HSE06 gives a Si dangling bond (backed by two O and one Si) with added F near the interface of SiO2 on Si(001) (model 2) (a-SiO$_{2}$ side of interface 1, d = 0.9 Å) (remark: one site in one model) a total spin magnetization in charge state 0 of 0.00 μ_B, a shortest bond distance from the F atom, to a neighbouring Si, charge state 0 of 1.596 angstrom and an IAO atomic charge of F for the defect in charge state 0 of -0.55 e. transition-state theory on HSE06-D3(BJ)//r²SCAN+rVV10 gives the reaction O-Hf(C5H5)(NMe2)2* + H2O → O-Hf(C5H5)(NMe2)(OH)* + HNMe2 (co-reactant's ligand exchange; following O-H* + HfCp(NMe2)3 → O-Hf(C5H5)(NMe2)2* + HNMe2; the grafted Hf is bonded to two O of the surface) on a-InGaZnO$_{4}$ surface, OH coverage 6.9 nm⁻² (surface supercell of 1.16 nm²) (remark: r2SCAN+rVV10 missed its lab check on barriers; a higher saddle may lie on the way; a lower path may exist; one patch of a glass that a learned potential made; the products lie above the transition state; the saddle may be that of another motion) a log₁₀ of the first-order rate constant for reaction from the adsorbed state, in s⁻¹, at 400 °C of 8.6. HSE06 predicts that a La dopant on a Hf site neighboring a Nb dopant on a Hf site in monoclinic HfO$_{2}$ (P2$_{1}$/c) (charge +2, spin 1, about C1 symmetry, nucleus: O with 2 Hf at 2.04 to 2.09 Å, 1 O at 2.09 Å and 1 La at 2.35 Å, 6.05 Å from the atom with the most spin) has a principal component of A(¹⁷O) with the smallest absolute value of 8.57 MHz, a ¹⁷O principal hyperfine coupling constant (middle by magnitude) of 9.27 MHz, a ¹⁷O principal hyperfine coupling constant (largest in magnitude) of -106 MHz and a core spin-polarisation contribution to A$_{iso}$(¹⁷O) of 32.9 MHz. DD-PBE0 on HSE06 geometries gives F on O's site next to Zr on La's site in hexagonal La2O3 (P-3m1) (charge -1, spin 1/2, on the O site with 6 La at a mean 2.73 Å, about C1 symmetry, nucleus: La with 7 O at 2.31 to 2.74 Å, 3.85 Å from the atom with the most spin) (remark: the cell is far too small for this state) a Voronoi spin population of the atom of 0.004 electrons. PBE0-D3(BJ)/SMD//B3LYP-D4 with no outer waters predicts that the aqueous conversion of [TiO(H3SiO4)2(OH)2]²⁻ (distorted square pyramidal, singlet, ligand bound by 2 O, protonated at O ×6) to [Ti(H3SiO4)2(OH)4]²⁻ (octahedral, singlet, ligand bound by 2 O, protonated at O ×6) (balanced by liquid water; ligand, in any protonation state: silicate) (remark: not checked against measurements) has a standard Gibbs free energy change at 25 °C of 12.1 kJ/mol. r²SCAN+rVV10 on rev-vdW-DF2 geometries predicts that an ordered monolayer of the phosphonic acid C11H23O3P (R-PO(OH)2 → RPO3H* + H*, R = undec-10-enyl, H* on a surface anion) on clean (101) facet of anatase-phase TiO$_{2}$ (molecular coverage 3.45 nm⁻², 2 per periodic cell) (remark: this kind of calculation missed its lab check; such changes were mostly too negative) has a coating-induced work function change Δφ from the vacuum level shift under flat-band conditions of -0.87 eV. DD-r²SCAN predicts that B on Si's site next to P on Si's site in alpha-quartz SiO2 (P3221) (net spin 1 μB at charge -1 and 0 μB at charge -2, in a metastable form at charge -1) (remark: one charge is never the lowest (negative U); the pair isn't bound at some charges) has a mass-weighted displacement ΔQ between charge states -1 and -2 of 8.10 amu^½ Å and a largest single-atom relaxation between charge states -1 and -2 of 1.37 angstrom. r²SCAN with half a core hole gives an O atom (neighbours Ga at 1.84 Å (which has 4 O), Ga at 2.08 Å (6 O), In at 2.13 Å (4 O), In at 2.39 Å (6 O)) in a-InGaZnO (In:Ga:Zn = 3:2:1) (defect-free quenched configuration #5, spectral broadening 1 eV, measured ZnO peak used as the energy calibration standard) (remark: not checked against measurements; a learned potential made the glass) an O K-edge absorption cross section at the 1st of 3 peaks of 0.78 Mb, an O K-edge XAS peak cross-section (peak 2 of 3) of 1.11 Mb and an O K-edge XAS peak height (absolute cross section, 3rd of 3 peaks) of 1.25 Mb. r²SCAN on r²SCAN+rVV10 geometries predicts that a surface Cu atom (bonded to 7 Cu, and to N of the adsorbate; 0.1 Å above the adsorbate-free surface's top heavy atom; one of 2 alike) beside the adsorbed product of the step NH3 → NH2* + H* (NH3 dissociates at a bond to H) on clean (110) surface of copper (adsorbate coverage of 0.93 per nm²) (remark: the product may have lower forms) has an atoms-in-molecules (AIM) charge on Cu in the ground state of 0.23 e and a Bader atomic charge q(Cu) in the core-hole final state, hole charge counted of 0.71 e. HSE06 predicts that a Ru dopant on a Si site in beta-SiC (3C polytype, charge +1, spin 1/2, about D2d symmetry, nucleus: Ru with 4 C at 1.96 Å, part of the defect and with the most spin) (remark: not checked against measurements) has a ¹⁰¹Ru quadrupole coupling constant C$_{Q}$ of 171 MHz and an asymmetry of the EFG tensor of 0.00. LAK on r²SCAN geometries predicts that an O atom (bonded to 1 Ga and 3 Zn; 3.87 Å from the defect) at an O vacancy with one H 2.8 Å away (charge -1; as H on metal; the missing O was bonded to 1 Ga and 2 Zn; the metals nearest to the vacant site are Zn at 1.5 Å, Ga at 1.6 Å, Zn at 1.9 Å, Zn at 3.2 Å and Zn at 3.5 Å) in non-crystalline Ga-Zn oxide of metal composition Ga:Zn = 1:5 (remark: such values missed their lab check; a learned potential made the glass; metals trap two of the electrons, and in HSE06 such forms are almost never as stable as charge +1) has a ¹⁷O C_Q of 2.45 MHz. PBEsol on r²SCAN+rVV10 geometries predicts that a (010)-cut slab of θ-Al$_{2}$O$_{3}$ (C2/m) with 10 cationic layers and vacuum on both sides (Miller indices referred to a 11.8 × 2.9 × 5.6 Å cell, 6 H$_{2}$O adsorbed per 64 Å² surface cell on each side) (remark: not checked against measurements) has a ΔE vs. bulk α phase (R-3c) + free H$_{2}$O at 0 K of 13.2 meV per cation and a parent-crystal energy versus bulk α (corundum, R-3c) phase of 94.7 meV per cation. ωB97M-V//ωB97X-D3(BJ) gives Cu(Me-amd)(g) + CH$_{3}$(g) → Cu(CH$_{3}$NC(CH$_{3}$)NCH$_{2}$)(g) + CH$_{4}$(g) (Me-amd: N,N'-dimethylacetamidinate) an Eckart tunneling correction factor for the highest transition state at 100 °C of 1, an Eckart tunneling correction factor for the highest transition state at 200 °C of 1, an Eckart tunneling correction factor for the highest transition state at 300 °C of 1 and an Eckart tunneling correction factor for the highest transition state at 400 °C of 1. PBEsol ΔSCF on r²SCAN+rVV10 geometries gives a surface Zn atom (bonded to 2 O and 2 F, and to Cl of the adsorbate; 2.6 Å below the adsorbate-free surface's top heavy atom) beside reacted TiCl4 (split into Cl3Ti (on F, O and Zn) and Cl (on Zn)) on ZnO(10-10) (wurtzite), fluorinated, 11.9 F per square nanometre (adsorbate coverage of 0.75 per nm²) (remark: its lab check passed, but had no case like this; the surface is metastable, as it has a lower form; other products may be lower) a zinc 2p3/2 core-electron binding energy shift (ΔCEBE) from the same level in the substrate of 0.71 eV. rev-vdW-DF2 gives TaH(NH2)Cp2 adsorbed on N-terminated ε-TaN(10-11) (remark: an adsorbate's ring lies on the surface, and has nearly left its metal) a maximum C-C bond length within the adsorbate of 1.54 angstrom, a Ta–H bond length in the adsorbate of 1.96 angstrom and a Ta–N bond length in the adsorbate of 2.40 angstrom. rev-vdW-DF2 predicts that SiH$_{3}$Cl on Co/Si-terminated CoSi(100) at an EtCp precoverage of 1.9 per nm² (A = 1.56 nm²) (remark: this method missed its lab check on clean surfaces; it may split as it lands) has an E$_{ads}$ (negative if bound) of -1.64 eV. r²SCAN predicts that vacancy-mediated migration of Mn in TiSi$_{2}$ (Cmcm) (replacing titanium, paired with a titanium vacancy, with a < c < b) has a Bader charge on Mn in the most stable configuration of 0.52 e, a μ(Mn) in the lowest-energy state of 2.88 μ_B, a ΔV$_{rel}$ (ground state) of -6.9 Å3 and a closest Mn-Si contact in the lowest-energy structure of 2.53 angstrom. ωB97M-V/SMD//B3LYP-D4 predicts that the aqueous cleavage of the Si-O bond of Si(OSiH3)(CH3)2-OSiH3 (a cluster model of a low-k organosilicate) by HF2⁻ with NH4⁺ (3 further explicit waters, etchant at 1 mol/L, its parts already together, associative path) (remark: this method missed its lab check) has a Δ‡G at 25 °C (greatest increase from the reactants or any preceding local minimum) of 77.6 kJ/mol and a log10 k (Eyring, per bond, k in s⁻¹, 25 °C, 1 M preassociated etchant) of -0.8. TASK gives C interstitial near the nitrided SiO$_{2}$/4H-SiC interface on the polar faces (2.2 Å into the amorphous SiO2 from interface 2, the C face, (000-1), of 4H-SiC against nitrided SiO2, bonded to 1 O + 1 Si at charge +2, bonded to 1 O + 2 Si at charge -2) (remark: one site in one model; a metastable level in HSE06; includes a wider rearrangement of the stack; not converged with the cell's size; the same calculation in HSE06 missed its lab check) a Fermi level above the 4H-SiC VBM at which charge states +2 and +1 have equal formation energy of 1.25 eV. ωB97M-V/SMD//B3LYP-D4 with 12 explicit outer waters gives the aqueous-phase complexation reaction Mo(OH)$_{4}$(H$_{2}$O)$_{2}$ + C$_{3}$H$_{4}$O$_{4}$ ⇌ MoO(C$_{3}$H$_{2}$O$_{4}$)(H$_{2}$O)$_{3}$ + 2 H$_{2}$O (ligand, in any protonation state: malonate) (remark: not checked against measurements, and ωB97M-V/SMD's mean absolute error on binding constants is 2.5 log units) a log K$_{eq}$ at 25 °C of 7.0 and a ΔG° of reaction at 25 °C of -40.2 kJ/mol. r²SCAN on HSE06 geometries gives Se on Si's site next to interstitial Ni in diamond cubic Si (Fd-3m) (charge +1, spin 1/2, about Cs symmetry, nucleus: Si with 3 Si at 2.33 to 2.35 Å and 1 Se at 2.46 Å, 4.14 Å from the atom with the most spin) (remark: probably depends on the cell's size; the isotropic part lacks core polarization) a Si-29 contact hyperfine constant of -25.9 MHz and a ²⁹Si dipolar hyperfine coupling T (A∥ = a$_{iso}$ + 2T) of -11.2 MHz. HSE06 predicts that a Hf dopant on an Al site neighboring a Si dopant on an Al site in w-AlN (minimum-energy configuration at every charge state) (remark: not checked against measurements) has a lowest of the three principal elastic dipole components, charge -1, Fermi level pinned to the VBM (positive = lattice dilation) of 8.0 eV, a middle eigenvalue of the elastic dipole tensor, charge state -1, E$_{F}$ at the valence band maximum (positive for lattice expansion) of 18.8 eV and a largest principal value of the elastic dipole tensor in charge state -1 with the Fermi level at the VBM (positive for lattice expansion) of 22.4 eV. r²SCAN+rVV10 predicts that the reaction Ge-Ge + HF → Ge-F + H-Ge of one molecule with one Ge-Ge bond in amorphous-phase GeSe (at one 2.5 Å bond picked for a low product, with the attacked Ge bonded to 3 Se and 1 Ge, and the leaving Ge to 4 Ge at angles of 82°, 107° and 112° to the bond) (remark: this method missed its lab check on reaction energies; a learned potential made the glass) has a free energy change of the reaction at 25 °C with every gaseous species at 1 bar of 0.19 eV, a free energy change of the reaction at 400 °C with every gaseous species at 1 bar of 0.75 eV and a free energy change of the reaction at 900 °C with every gaseous species at 1 bar of 1.45 eV. rev-vdW-DF2//r²SCAN+rVV10 gives NbN(100), initially unterminated, after 7.7 N/nm² were exchanged for 3 F each (cell area 0.78 nm²) (remark: a rebuilt layer, which a real surface needn't reach; r2SCAN+rVV10's magnetism here may be an artefact; the slab may be too thin) an electronic work function of 6.00 eV and a shift in work function (ΔΦ) caused by the surface modification of 2.44 eV. LAK on r²SCAN geometries predicts that In-doped wurtzite CdS (P6₃mc) with In on 2.78% of the Cd sites (5.5×10²⁰ cm⁻³) (periodic impurity array (q = 0), undoped r2SCAN+rVV10 latt. params., w/o SOC) (remark: not checked against measurements) has an electron Fermi energy (E$_{F}$ − E$_{c}$) with the donors replaced by host atoms and their electrons compensated by jellium of 0.887 eV. ωB97M-V//ωB97X-D3(BJ) gives the gas-phase dissociation Cu(acac)(PMe3) → Cu(acac) + PMe3 (acac: acetylacetonato) (remark: not checked against measurements) a bond dissociation energy D_0 of 1.73 eV. r²SCAN+rVV10 gives the reaction C-C + HBr → C-Br + H-C of one molecule with one C-C bond in a-C:H network whose H atomic fraction is 36% (represented by C$_{96}$H$_{54}$) (a single C–C bond, 1.55 Å, chosen for a low product, whose attacked C has 1 H and 2 C nearest neighbours and whose leaving C has 1 H and 3 C at angles of 103°, 114° and 117° to it) (remark: this method missed its lab check on reaction energies; the glass is a bond-switching model; the molecule splits at another bond first) a free energy change of the reaction at 25 °C with every gaseous species at 1 bar of 0.64 eV, a free energy change of the reaction at 400 °C with every gaseous species at 1 bar of 1.23 eV and a free energy change of the reaction at 900 °C with every gaseous species at 1 bar of 1.99 eV. HSE06 ΔSCF on r²SCAN+rVV10 geometries predicts that an N atom (bonded to 2 C and Hf; accepting an H bond from N; one of 4 alike) of intact adsorbed Hf(NMe2)4 on amorphous Si$_{2}$N$_{2}$O with surface densities of 1.7 NH$_{2}$, 3.4 OH and 3.4 NH per nm² (adsorbate coverage of 0.85 per nm²) (remark: not checked against measurements; one small patch, and a learned potential made the glass; the surface is metastable, as it has a lower form) has a N 1s BE shift from N attached to 2 C and one Hf in TDMAHf vapor of -0.44 eV. TASK on r²SCAN+rVV10 geometries gives 2H-MoSe$_{2}$:Si (P63/mmc, [Si] = 6.7×10²⁰ cm⁻³, 2.08% of Se sites) (bulk layered structure, periodically repeated neutral impurities, r2SCAN+rVV10 lattice of the pure host, spin-orbit coupling not included) (remark: not checked against measurements) a doping-induced shift of the lowest sublevel of the split valence band edge of -0.052 eV, a weight of the lowest split VBM level in the spectral function of 90 %, a doping-induced shift of the second-lowest sublevel of the split valence band edge of 0.965 eV and a SW of the 2nd-lowest VBM sublevel of 8 %. LAK on r²SCAN geometries predicts that an O atom (bonded to 3 Ga; 3.87 Å from the defect) at an O vacancy holding one H (charge -1; as H on metal; the missing O was bonded to 3 Ga; nearest metals Ga at 2.0 Å, Ga at 2.2 Å, Ga at 2.2 Å, Ga at 3.4 Å and In at 3.5 Å) in non-crystalline In-Ga oxide of metal composition In:Ga = 1:5 (remark: such values missed their lab check; a learned potential made the glass; it may ionize in a larger cell; metals trap two of the electrons, and in HSE06 such forms are almost never as stable as charge +1) has a ¹⁷O C_Q of 5.53 MHz. r²SCAN+rVV10//rev-vdW-DF2 gives the reaction CH3CH2OH* → CH3CH2O* + H* on Ir(111) precovered with 1.9 (MeCp) per nm² (1.61 nm² cell) (remark: the same calculation in rev-vdW-DF2 missed its lab check on clean surfaces' barriers; it binds differently on the clean surface; the clean surface's cell may differ in width) a transition-state energy relative to that on the clean surface, both referenced to the gas phase of 0.10 eV. PBEsol gives rutile TiO2 with 2 Y for Ti and 1 O vacancy in 8 formula units (lowest arrangement found, (101) film clamped to the lattice of SnO2, space group P1, the ideal rutile cell's axes) (remark: not checked against measurements; the film keeps a shear from its dopants' order) a unit-cell dimension a of 4.793 angstrom, a b-axis lattice constant of 4.779 angstrom and a c lattice parameter of 3.120 angstrom.